Crystal; Space group; Case; Functional; Remark; Result
cubic TiN; Fm-3m, #225; close-packed B-type step (triangular microfacet) on the N-terminated (111) surface, (553) vicinal, 11.2 Å terraces, step height 1 layer, no reconstruction, 2nd-lowest-energy edge termination (PBEsol, midpoint μ), min. CN = 2 at N, N excess 0.33 atoms/period vs bulk + terraces; DFT-PBEsol; "the same calculation in r2SCAN+rVV10 missed its lab check; may include a rearrangement that the flat terrace's cell can't make; the unreconstructed terrace may be unstable against steps"; "step formation energy per period at chemical potentials midway between the elemental limits 2254 meV; step line energy at the midpoint of the chemical potential range bounded by the pure elements 757.0 meV/Å; formation energy per step period at the chemical potential of elemental titanium 2902 meV; formation energy per step period at the chemical potential of elemental nitrogen 1606 meV"
orthorhombic HfO2; Pca21, #29; oxygen divacancy, charge -1, spin 1/2, on the O site with 4 Hf at a mean 2.18 Å and the O site with 4 Hf at a mean 2.18 Å, about C1 symmetry, nucleus: Hf with 6 O at 2.09 to 2.33 Å, 3.39 Å from the atom with the most spin; DFT-HSE06; "hardly checked against measurements for such a metal; this charge is never the stable one; the electron may be partly the host's own; the orbital term is left out, and may be large; the isotropic part lacks core polarization"; "isotropic hyperfine coupling constant of ¹⁷⁷Hf -16.9 MHz; ¹⁷⁷Hf dipolar HFC A_dip (A∥ = A_iso + 2A_dip) -1.65 MHz"
CuS2; Pnnm; (100) top surface, current in that plane and perpendicular to [001], single crystal with fully diffuse surfaces; r2SCAN + a Boltzmann size-effect model; "not checked against measurements; its bulk resistivity comes from a calculation that missed its lab check"; "resistivity at 295 K for a film thickness of 5 nm 39.2 μΩ cm; resistivity at 295 K for a film thickness of 10 nm 32.8 μΩ cm; resistivity at 295 K for a film thickness of 20 nm 29.3 μΩ cm"
reaction 2 NiCp(NO)(g) + 10 Al(CH3)2Cl(g) → Ni2Al3(s) + 2 AlCp(g) + 5 Al(CH3)Cl2(g) + 2 HCN(g) + 2 CO(g) + 5 H2(g) + 11 CH3(g); -; -; r2SCAN+rVV10//rev-vdW-DF2; this method missed its lab check, putting depositions too far uphill; "ΔE_rxn (electronic) 20.69 eV; free energy change of the reaction at 200 °C, 1 bar of each gas 9.81 eV; free energy change of the reaction at 300 °C, 1 bar of each gas 7.97 eV; free energy change of the reaction at 400 °C, 1 bar of each gas 6.13 eV"
Zr(NMe2)4 adsorbed on bare β-Ga2O3(010); -; molecularly adsorbed at 0.73 per nm²; HSE06-D3//r2SCAN+rVV10; "not checked against measurements; partly dissociated, with a bond stretched by over 18%; the surface is metastable, as it has a lower form; a bond of the surface opens"; E_slab+ads − E_slab − E_ads,free -5.68 eV
electron-induced loss of a singly charged oxygen cation from gas-phase TaOCl3 leaving neutral TaCl3 and 2 free electrons; -; -; r2SCAN-D4//ωB97X-D3(BJ); "not checked against measurements; a ground state's spin is unsure"; reaction threshold energy from thermochemistry at 0 K 21.95 eV
NH3 over fluorinated c-Y2O3(111) (bixbyite, 9.3 F per nm²); -; molecularly adsorbed at 0.52 per nm²; r2SCAN+rVV10; "not checked against measurements; one of several forms of this termination"; E_slab+ads − E_slab − E_ads,free -1.01 eV
one N atom replacing one O atom in a-InGaZnO4 cooled at a rate of 270 K ps⁻¹; -; O site, original bond lengths 1.84 Å (Ga), 2.05 Å (Zn), 2.14 Å (In), 2.18 Å (Zn); HISS; "a learned potential made the glass; not checked against measurements, and a related check on crystals missed; one site in one model"; "incorporation energy of ½N2 into the O vacancy (initial charge 0, final charge -1, Fermi energy at the CBM, negative if exothermic) -0.87 eV; incorporation energy of ½N2 into the O vacancy (initial charge +2, final charge -1, Fermi energy at the CBM, negative if exothermic) -2.60 eV"
reaction TaBr5(g) + 2 SiCl4(g) + 13/2 H2(g) → TaSi2(s) + 5 HBr(g) + 8 HCl(g); -; -; ωB97M(2) with measured sublimation enthalpies and rev-vdW-DF2's formation energy of the solid; the same calculation in ωB97M-V missed its lab check; ΔH_rxn(298 K) 8.27 eV
protonolysis reaction ZrF4(g) + HI(g) → ZrF3I(g) + HF(g); -; -; ωB97X-D3(BJ); -; "S(TS) − S(separated reactants) at 298 K and 1 bar on the singlet spin surface -129.3 J/(mol K); zero-point energy of the singlet transition state relative to the separated reactants -0.1 kJ mol⁻¹"
Mo(110) surface with a 1/2 ML (2×1) oxygen overlayer in threefold sites; -; "C atom (in C6H6Mo; bonded to H, 2 C and Mo; one of 6 alike) of reacted Mo(C6H6)2 (split into C6H6Mo (on Mo and O) and C6H6 (with no bond to the surface)), coverage = 0.89/nm2"; r2SCAN on r2SCAN+rVV10 geometries; other products may be lower; "ground-state Bader charge of C -0.14 e; final-state partial charge on C from Bader analysis, including the charge of the core hole -1.28 e; Bader electron gain ΔN of the adsorbate in response to core ionization (overestimates the transferred charge) 0.85; peak-to-peak variation of the initial-state carbon 1s shift among like atoms 0.26 eV"
amorphous In-Ga-Zn oxide (In:Ga:Zn = 3:1:2); -; "In atom (with a share of the trapped electrons; neighbours O at 2.15, 2.27, 2.29 and 2.35 Å; nearest metal Zn at 2.70 Å; 1.93 Å from the defect) at an O vacancy (charge 0; the missing O was bonded to 3 In and 1 Zn; nearest metals Zn at 1.6 Å, In at 1.9 Å, In at 2.5 Å, In at 2.9 Å and In at 3.1 Å)"; LAK ΔSCF on r2SCAN geometries; "not checked against measurements; a learned potential made the glass; it may ionize in a larger cell"; In 3d core-level shift (CLS) from the mean In binding energy in the pristine film -0.50 eV
short-circuited Mo(110)/Hf0.5Zr0.5O2(001)/Mo(110) capacitor with a polar Pca2_1 film; -; 8 cation planes thick, ordered alloy, bcc Mo strained to fit the film, abrupt single-domain model, polarization counted from cubic fluorite, with 1/2 N added for each outermost cation at its top interface, polarized away from the top interface, planes counted from the interface that the polarization points away from; r2SCAN+rVV10; not checked against measurements; "DOS at the Fermi level in cation layer 1 0.059 per eV per cation; DOS at the Fermi level in cation layer 2 0.0043 per eV per cation; DOS at the Fermi level in cation layer 3 0.00022 per eV per cation; DOS at the Fermi level in cation layer 4 1.9e-05 per eV per cation; DOS at the Fermi level in cation layer 5 4.5e-05 per eV per cation; DOS at the Fermi level in cation layer 6 0.00071 per eV per cation"
baddeleyite (ZrO2); -; complex formed by C replacing O and Ge replacing Zr, charge state +2, at the O site coordinated by 3 Zr at 2.05–2.16 Å; DFT-r2SCAN; such values missed their lab check; "initial-state O 1s core-level binding energy shift relative to the pristine crystal for an atom 3.2 Å from the defect center 0.35 eV; initial-state O 1s core-level binding energy shift relative to the pristine crystal for an atom 3.4 Å from the defect center 0.44 eV; initial-state O 1s core-level binding energy shift relative to the pristine crystal for an atom 3.6 Å from the defect center 0.30 eV; initial-state O 1s BE shift vs. pristine bulk (one atom at 3.8 Å from the defect center, lower-valued of 2 distinct environments there) 0.33 eV; initial-state O 1s core-level binding energy shift relative to the pristine crystal for an atom 3.8 Å from the defect center (higher value of 2 inequivalent site types at that distance) 0.47 eV; initial-state O 1s core-level binding energy shift relative to the pristine crystal for an atom 3.9 Å from the defect center 0.41 eV"
reaction Ru(cyclo[C(CHCH3)CHCHCHCH])(EtCp)* → Ru(EtCp)* + cyclo[C(CHCH3)CHCHCHCH]* on Ru(10-11); -; -; harmonic transition-state theory on r2SCAN+rVV10//rev-vdW-DF2; "the same calculation in rev-vdW-DF2 missed its lab check on barriers; close to its periodic image, so may depend on the cell's size; no saddle, and the path may rise further"; "log10 of the rate constant of the forward reaction in s⁻¹ at 200 °C -0.6; log10 of the rate constant of the forward reaction in s⁻¹ at 300 °C 1.9; log10 of the rate constant of the forward reaction in s⁻¹ at 400 °C 3.7; log10 of the site-normalized backward rate constant in s⁻¹ at unit coverages, 300 °C -5.0"
Pd2Si; P-62m; free-standing 0.56 nm diameter [0001] nanowire, 6 atoms per repeat, as Pd4Si2; PBEsol on rescaled r2SCAN geometries; partly reconstructed from the ideal cut; DOS at E_F 0.740 states/(eV atom)
clean cobalt (0001) surface; -; "reaction Hf(NMe2)4 → C8H23HfN4* + H* (by C-H scission; Hf(NMe2)4 = tetrakis(dimethylamido)hafnium) at a full inhibitor layer of 3-hexyne (bound by hexyne → C6H9* + ½ H2; 3.4 per nm²), less one molecule per cell,, 1.47 nm² supercell, gas pressure 10 Pa"; transition-state theory on r2SCAN+rVV10; "not checked against measurements; with estimated vibrations"; "Arrhenius activation energy E_a with the adsorbed state as initial state, T = 250 °C 1.04 eV; log10 of the first-order pre-exponential factor for reaction of the adsorbed species in s⁻¹ at 250 °C 9.9; log10 of the forward rate constant from the adsorbed state (s⁻¹) at 250 °C -0.1; log10 of the back-reaction rate constant in s⁻¹ at 250 °C 6.0; log10 of the reaction probability per surface collision at 250 °C -11.7"
the aqueous cleavage of the Si-H bond of Si(GeH3)F2-H (a cluster model of SiGe) by F⁻; -; 3 further explicit waters, etchant at 1 mol/L, associative path; ωB97M-V/SMD//B3LYP-D4; "this method missed its lab check; no saddle was found, so a constrained structure stands in for it"; relative electronic energy of TS1 (Si–F bond forming, separated reactants = 0) -25.8 kJ mol⁻¹
aniline adsorbed on Si(100)-(2×1), with one OH and one H on each dimer, and every OH on the same side of the row; -; molecularly adsorbed at 0.85 per nm²; ωB97M-V//r2SCAN+rVV10; not checked against measurements; E_slab+ads − E_slab − E_ads,free -0.78 eV
gas-phase dissociative ionization e⁻ + MoO2(OiPr) → MoO(OiPr)⁺ + O + 2 e⁻; -; -; B2GP-PLYP-D3(BJ)//ωB97X-D3(BJ); not checked against measurements; reaction threshold energy from thermochemistry at 0 K 13.97 eV
gas-phase dissociation Zn(iPr)⁻ → Zn + iPr⁻; -; -; ωB97M-V//ωB97X-D3(BJ); not checked against measurements; dissociation energy at 0 K 1.36 eV
Ti at the Σ5 (310)[001] symmetric tilt grain boundary of Cu (fcc); -; Cu-site substitution, solute areal density 2.47 nm⁻²; PBEsol + Landauer transport; "the same calculation in r2SCAN missed its lab check on pure metals' clean boundaries; may not be converged"; "additional specific resistance due to the solute 0.319 fΩ m²; area-normalized resistance 0.470 fΩ m²; average electron reflection coefficient 35.0 %; G/A (Landauer) 0.7461 ×10¹⁵ S/m²"
hydrogen interstitial (H_i) in a-In-Ga-Zn-O with In:Ga:Zn = 5:1:6; -; realization no. 4 of the 162-atom cell, electron chemical potential at the CBM, atomic reference ½H2; DD-PBE0; "a learned potential made the glass; the activation energy is too high, to judge by measurements"; sum of the lowest formation energy and the long-range migration barrier, charge +1 0.40 eV
amorphous multicomponent oxide with In, Ga and Zn cations in a mole ratio of 5:1:3; -; "Zn atom (bonded to 5 O; to 4 O without the defect; 3.47 Å from the defect) at an O vacancy (charge 0; the missing O was bonded to 4 In; nearest metals In at 1.7 Å, In at 1.9 Å, In at 2.1 Å, In at 2.6 Å and Zn at 3.2 Å)"; LAK on r2SCAN geometries; "such values missed their lab check; a learned potential made the glass; it may ionize in a larger cell"; QCC C_Q for Zn-67 35.7 MHz
reaction 3 Mo(C6H6)2(g) + SiH3N(CH3)2(g) → Mo3Si(s) + 6 C6H6(g) + CH3NCH2(g) + 2 H2(g); -; -; ωB97M(2) with measured sublimation enthalpies and rev-vdW-DF2's formation energy of the solid; the same calculation in ωB97M-V missed its lab check; ΔH_rxn(298 K) -3.85 eV
amorphous SiO2 with 4.1 OH per nm²; -; band of the symmetric C-H stretch of CH3 bonded to Si (2 modes per cell) at the reacting site after the step O-H* + SiMe3Cl → O-SiMe2Cl* + CH4, 1.5 nm² cell; DFT-PBEsol; "such values missed their lab check in r2SCAN+rVV10; one small patch, and a learned potential made the glass; the product may have lower forms"; intensity-weighted band center in the harmonic approximation 2957 1/cm
W at the Σ11 (113) symmetric tilt boundary about [1-10] in fcc Ir; -; Ir-site substitution, solute areal density 1.17 nm⁻²; PBEsol + SOC + Landauer transport; "the same calculation in r2SCAN missed its lab check on pure metals' clean boundaries; may not be converged"; "additional specific resistance due to the solute 0.068 fΩ m²; area-normalized resistance 0.396 fΩ m²; average electron reflection coefficient 43.4 %; G/A (Landauer) 1.097 ×10¹⁵ S/m²"
Al3Sc; Pm-3m; Zr on Sc's site; RPBE; not checked against measurements; "E_f − E_f,min for Zr sites, Al-rich limit bounded by zero native defect formation energy 0.00 eV; E_f − E_f,min for Zr sites, Sc-rich limit bounded by zero native defect formation energy 0.00 eV; formation energy relative to the most stable Zr site, at the midpoint of the chemical potential range 0.00 eV"
surface-hydroxylated (0001) α-Al2O3 (areal density of bridging OH = 15.3 nm⁻²); -; "surface O atom (bonded to H and Al, and to Mo of the adsorbate; donating an H bond to O; 0.5 Å above the adsorbate-free surface's top heavy atom) beside intact adsorbed MoF6, coverage = 0.73/nm2"; PBEsol ΔSCF on r2SCAN+rVV10 geometries; "its lab check passed, but had no case like this; a bond of the surface opens; less sure, as electrons probably drifted into a level that the hole pulls down"; "oxygen 1s ionisation energy referred to the adsorbate-free surface's vacuum level after calibration against a single measured line 536.29 eV; O 1s binding energy shift relative to the substrate peak 1.95 eV"
W-substituted In2O3 (Ia-3, 6.25% of the In sublattice, dopant concentration 1.9×10²¹ cm⁻³); -; ordered array of neutral impurities, 6 nearest-neighbor O, pure host's r2SCAN lattice, local symmetry 2, spin-orbit coupling neglected; HSE06 on r2SCAN geometries; "not checked against measurements; another form is close in energy, and other methods may prefer it"; "doping-induced valence band edge shift (aligned at the host cores) -0.128 eV; band-unfolding weight of the VBM state 87 %; percentage contribution of tungsten to the valence band maximum (VBM) 0.2 %; valence band edge spin splitting (minority minus majority) 0.013 eV; ΔE_C on doping (host-core aligned) -0.147 eV; unfolded spectral weight of the conduction band minimum 88 %"
3C-SiC; F-43m, #216; Al replacing Si, q = -1, defect density 1×10²⁰ cm⁻³, RTA at 300 K, without phonon-carrier scattering; HSE06 (partly with r2SCAN force constants) + T-matrix and Boltzmann transport; "the same calculation in r2SCAN missed its lab check on dopants that give free carriers; the defect's scattering is probably a little low"; "phonon frequency at 50% cumulative lattice thermal conductivity 4.9 THz; phonon mean free path at 50% cumulative thermal conductivity 740 nm"
O-deficient orthorhombic Pca2_1 HfO2 with uncompensated vacancies on 1.56% of the O sites; -; coherent with the polar phase's (001) plane at +2% biaxial strain, in its own energetically preferred orientation, Hf32O63 simulation cell; HSE06 on r2SCAN+rVV10 geometries; not checked against measurements; theoretical E_g (counting any defect levels) 2.67 eV